Calculated properties

* La3PaO7 (Cmcm): r2SCAN+rVV10 (remark: or more) electron mass in the heaviest direction 50 mₑ
* NaBiTi2O6 (I4mm): r2SCAN (remark: or more) electron mass in the heaviest direction 50 mₑ, hole mass in the heaviest direction 50 mₑ
* LiBiTiO4 (P2/c, #13): r2SCAN+rVV10 (remark: or more) electron mass in the heaviest direction 50 mₑ, hole mass in the heaviest direction 50 mₑ